Computed values

Compound	Symmetry	System	Method	Remark	Result
otherwise clean Si(001)-2×1, strained by +3.0% in its plane	-	reaction SiH2* → SiH* + H* (decomposition of an adsorbed fragment; the group's H moves to a surface Si atom that is bonded to its site) bridging neighbouring atoms of two dimers in one row (Si and Si), 2.51 nm² cell	HSE06-D3(BJ)//r2SCAN+rVV10	r2SCAN+rVV10 missed its lab check on barriers; a bare dimer is flat rather than buckled in some state; a state with two lone dangling bonds may have a lower, spin-polarized form; on this stretched face a flat dimer may be lower; the reference surface isn't in its lowest form	activation barrier relative to the start of the reaction pathway 1.02 eV; barrier for the reverse reaction 0.89 eV; overall barrier height, largest energy difference between any state and a later, higher one 1.03 eV
molybdenite (MoS$_2$)	No. 194	vacancy-O pair (V$_\text{S}$–O$_\text{S}$), 2H polytype, at the measured lattice, charge 0, C3v symmetry, local vibrational mode: the 2nd highest of 2, 2-fold degenerate	HSE	may lie within the host's longitudinal optical band	harmonic wavenumber 513 cm-1
reaction Ir(MeCp)(cod)* → Ir(cyclo[CCH2CH2CHCHCH2CH2CH])(MeCp)* + H* on Ir(111) precovered with 0.6 (MeCp) per nm²	-	1.61 nm² cell, cod: 1,5-cyclooctadiene	r2SCAN+rVV10//rev-vdW-DF2	the same calculation in rev-vdW-DF2 missed its lab check on clean surfaces' barriers; any barrier to entering the layer is left out	apparent activation energy relative to the gas-phase reactant -1.12 eV
amorphous oxide of Ga and Zn in the atomic ratio 2:1	-	Ga atom (neighbours O at 1.83, 1.83, 1.87 and 1.87 Å; nearest metal Ga at 2.94 Å; 2.49 Å from the defect) at an O vacancy holding two H (charge +1; as two H on metals; the missing O was bonded to 2 Ga and 2 Zn; nearest metals Ga at 2.2 Å, Zn at 2.4 Å, Ga at 2.4 Å, Zn at 2.6 Å and Ga at 3.6 Å)	r²SCAN	a learned potential made the glass; this method's Ga and In couplings were 30 to 70% too small in two measured radicals; the isotropic part lacks core polarization; this form is never the stable one in HSE06	⁶⁹Ga Fermi-contact hyperfine constant -29.4 MHz; smallest-magnitude ⁶⁹Ga A-tensor principal value -28.7 MHz; intermediate-magnitude principal value of the ⁶⁹Ga hyperfine tensor -29.4 MHz; gallium-69 principal hyperfine parameter A of largest magnitude -29.9 MHz
uncovered TiN(100) compared with amorphous SiO$_2$ having an OH density of 4.1 nm⁻²	-	initial uptake of bis(ethylbenzene)molybdenum after the inhibitor aniline (100 Pa; a full layer wherever it stays), under 10 Pa of precursor	transition-state theory on optB88-vdW//r2SCAN+rVV10 (no better than guessing on published processes)	r2SCAN+rVV10 missed its lab check on sticking probabilities; first steps on ideal surfaces, not a film's selectivity; one patch of a glass that a learned potential made; the limits are for a further step that takes 1 s or no time; the slab has a lower form; this approach missed its lab check on selectivity; uptake on SiO2 is rough; uptake on TiN(100) may be too low	lower limit of the base-10 logarithm of the rate of uptake on TiN(100) relative to that on SiO$_2$ at 150 °C -46.7; lower limit of the base-10 logarithm of the rate of uptake on TiN(100) relative to that on SiO$_2$ at 250 °C -36.8; lower limit of the base-10 logarithm of the rate of uptake on TiN(100) relative to that on SiO$_2$ at 350 °C -30.9; upper estimate of the log10 relative uptake rate, TiN (100) versus SiO$_2$, at 150 °C -43.5; upper estimate of the log10 relative uptake rate, TiN (100) versus SiO$_2$, at 250 °C -32.5; upper estimate of the log10 relative uptake rate, TiN (100) versus SiO$_2$, at 350 °C -25.1
pre-reaction complex of the gas-phase protolysis RhCl(CO)2 + (CH3)2NNH2 → Rh(CH3N(CH3)NH)(CO)2 + HCl	-	singlet	PW6B95-D3(BJ)//ωB97X-D3(BJ)	not checked against measurements	enthalpy change from the free reactants at 298 K -151.4 kJ mol⁻¹
adsorbate-free Mo(110)	-	surface Mo atom (bonded to 2 H and 10 Mo, and to S of the adsorbate; 0.1 Å above the adsorbate-free surface's top heavy atom) beside reacted H2S (split into S (on Mo) and 2 × H (on Mo)), coverage 0.89 × 10¹⁴ cm⁻²	RPBE ΔSCF on r2SCAN+rVV10 geometries	other products may be lower	Mo 3d5/2 core-level binding energy relative to E$_F$ (calibrated against one experimental peak) 227.96 eV; Mo 3d5/2 binding energy shift relative to the substrate peak 0.06 eV
process e⁻ + RuI$_2$(CO) → RuI$_2$⁻ + CO (DEA, gas phase)	-	-	ωB97M-V//ωB97X-D3(BJ)	not checked against measurements	0 K thermochemical threshold energy -1.76 eV
reaction Ti(cyclo[CCHCHCHCHCH])(C6H6)* → Ti(C6H6)* + cyclo[CCHCHCHCHCH]* on Si-terminated C54-TiSi2(111)	-	-	rev-vdW-DF2	the saddle has no imaginary mode on a rigid slab	TS Ti···C distance (bond cleavage) 2.90 Å; net Bader charge of the adsorbate at the transition state 0.15 e; ZPE correction to the forward barrier 0.00 eV
bond scission of adsorbed CCO that gives C2* and O* on ruthenium (0001)	-	-	harmonic transition-state theory on r2SCAN+rVV10//rev-vdW-DF2	the same calculation in rev-vdW-DF2 missed its lab check on barriers	log10 of the rate constant of the forward reaction in s⁻¹ at 200 °C -8.2; log10 of the rate constant of the forward reaction in s⁻¹ at 300 °C -4.7; log10 of the rate constant of the forward reaction in s⁻¹ at 400 °C -2.3; 300 °C reverse rate constant per site at unit coverages, log10(k/s⁻¹) -7.3
monoclinic Ga$_2$O$_3$	-	vacancy-S pair (V$_\text{O}$–S$_\text{O}$), charge 0, on the O site with 3 Ga at 1.84 to 1.94 Å, atom: S with 3 Ga at 2.23 to 2.27 Å and 4 O at 2.84 to 2.87 Å, part of the defect	HSE06 ΔSCF on r2SCAN geometries	such values missed their lab check, which had only other elements	S 2p XPS chemical shift vs. S on the O site (q = 0) -0.35 eV
ligand redistribution CuI(g) + BH$_3$(g) → CuH(g) + BH$_2$I(g)	-	-	ωB97X-D3(BJ)	-	bond length r(Cu–I) (reactant 1, reacting bond) 2.37 Å; Mayer bond order of the reacting Cu-I bond in the first reactant 1.04; first reactant's Hirshfeld charge on copper 0.36 e; reacting B-H bond distance in reactant 2 1.20 Å; Mayer bond order of the reacting B-H bond in the second reactant 0.98; Hirshfeld charge of the boron atom in the second reactant 0.18 e
HCOOH on fluorinated monoclinic HfO$_2$($\bar{1}$11) with 18.3 F/nm²	-	non-dissociative adsorption, θ = 0.76 nm⁻²	r2SCAN+rVV10	not checked against measurements; the surface is metastable, as it has a lower form; a bond of the surface opens	adsorption energy (negative if bound) -1.29 eV
TaCp(CO)4 adsorbed on Al-terminated Al3Ta(110)	-	-	rev-vdW-DF2	this method missed its lab check	adsorption energy E$_{ads}$ (negative = bound) -0.85 eV; formation energy w.r.t. Ta(s) + CH$_4$(g) + H$_2$O(g) + H$_2$(g) 12.12 eV
antiperovskite CInLa$_3$	-	r2SCAN lattice parameters and atomic positions	r2SCAN + SOC + Boltzmann transport with a constant mean free path	the same calculation in r2SCAN missed its lab check	apparent carrier concentration from the magnitude of the mean Hall coefficient at 295 K 0.689 ×10²² cm⁻³; Hall mobility at 295 K divided by the mean free path in nm 2.16 cm²/Vs
amorphous SiO2 with 4.1 OH per nm²	-	C atom (in a molecule with no bond to the surface; bonded to H, O and C) of intact adsorbed benzaldehyde, coverage 0.69 per nm²	HSE06 ΔSCF on r2SCAN+rVV10 geometries	its lab check passed, but had no case like this; one small patch, and a learned potential made the glass; the surface is metastable, as it has a lower form; at best metastable, as a reacted form is lower	BE(C 1s) relative to E$_{vac}$ of the surface prior to adsorption (single-line experimental calibration) 293.44 eV
surface reaction AlClI$_2$_ads → AlClI_ads + I_ads on CoAl(110), Al/Co termination	-	-	rev-vdW-DF2	-	TS Al···I distance (bond cleavage) 3.55 Å; imaginary frequency of the transition state (magnitude, rigid slab) 17 cm-1; net Bader charge of the adsorbate at the transition state 0.03 e; ZPE correction to the forward barrier -0.01 eV
Ga/Ta co-substituted ZrO$_2$ (monoclinic, P21/c) with cation fractions of 6.25% and 6.25%, respectively	-	cell and ions relaxed to zero stress, single Zr$_{28}$Ga$_2$Ta$_2$O$_{64}$ SQS cell	r2SCAN+rVV10	-	mean Born charge of gallium 3.69 e; mean Born charge of zirconium 5.30 e; mean Born charge of tantalum 6.34 e; mean Born charge of oxygen -2.63 e
polar orthorhombic (Pca21) Hf0.5Zr0.5O2 with Ga on 3.12% of the cation sites and Ta on 3.12% of the cation sites	-	stress-free, one quasi-random Hf15Zr15GaTaO64 cell, uniform polarization reversal with the polar and spacer layers swapping roles	r2SCAN+rVV10	another path to the same state is lower	transition-state cell volume normalised by the number of cation sites 35.50 Å³; calculated energy gap (at the transition state) 4.65 eV
a-Si$_2$N$_2$O with coverages of 1.7 nm⁻² for NH$_2$, 3.4 nm⁻² for OH and 3.4 nm⁻² for NH	-	etch step (*NH)2(*O)SiF + H2O(g) → (*NH)(*O)SiF(OH) + *NH2 (H2O breaking the Si-N back bond), before its 1.71 Å bond breaks, the reacting Si has bonded neighbors F at 1.59 Å, O at 1.64 Å and N at 1.69 and 1.71 Å, simulation cell area 1.18 nm²	rev-vdW-DF2//r2SCAN+rVV10	r2SCAN+rVV10 missed its lab check on barriers; its edge-sharing tetrahedra may be unusually reactive; one patch of a glass that a learned potential made; one site of one small amorphous model; the surface is metastable, as it has a lower form	energy barrier from the adsorbed reactants to the transition state 1.28 eV; saddle-point energy relative to the separated-reactant asymptote 0.79 eV; reverse activation barrier 1.69 eV
CdTe	No. 216	Hg substituting for Cd at the (111) coherent twin boundary, rotation twin, q = 0	r²SCAN	-	QTAIM charge of Hg in the site adjacent to the fault plane 0.21 e; nearest-neighbour distance of Hg at the site closest to the fault plane 2.85 Å; net atomic charge of Hg from Bader analysis, far from the fault 0.20 e; d$_{NN}$(Hg) far from the fault 2.848 Å; ΔV$_{rel}$ at a site remote from the fault plane 0.5 Å³
Al$_3$Lu	No. 221	substitutional Lu on the Al sublattice paired with a single Al vacancy	r²SCAN	not checked against measurements	migration activation volume 8.2 Å³; attempt frequency from Vineyard theory 10 THz; magnitude of the imaginary frequency at the saddle point 3.3 THz
orthorhombic Hf$_{0.5}$Zr$_{0.5}$O$_2$ capacitor with TiN(111) electrodes and an excess of 5.6 oxygen atoms per nm²	-	O atom (bonded to 3 Ti at 2.03 to 2.64 Å and 2 Hf at 2.14 to 2.27 Å; 2.3 Å from the defect's centre; 1.5 Å into the orthorhombic Hf0.5Zr0.5O2 from the electrode's outer plane that the polarization points towards) at F on O's site (2.0 Å into the orthorhombic Hf0.5Zr0.5O2 from the electrode's outer plane that the polarization points towards) in a stack	LAK ΔSCF on r2SCAN geometries	atoms' shifts narrowly missed their lab check; one small model of the interface; the oxide has a head-to-head domain wall; the shift's zero is unsure by a few tenths of an eV	core-level O 1s binding-energy shift (relative to the mean line 3 to 5.5 Å from the metal in the orthorhombic Hf0.5Zr0.5O2 without the defect) -0.46 eV
AlB2-type BaGa$_2$	-	r2SCAN lattice parameters and atomic positions	r2SCAN + SOC + Boltzmann transport with a constant mean free path	the same calculation in r2SCAN missed its lab check; the mean Hall coefficient's sign depends on the scattering that is assumed; so anisotropic that a polycrystal's value can lie far from the mean	weak-field ordinary Hall coefficient at 295 K with the magnetic field along the a axis -15.9 ×10⁻¹⁰ m³/C; ordinary weak-field Hall coefficient at 295 K with the field along the c axis (negative for electron-like carriers) 6.36 ×10⁻¹⁰ m³/C; directionally averaged low-field Hall coefficient R$_0$ at T = 295 K -8.46 ×10⁻¹⁰ m³/C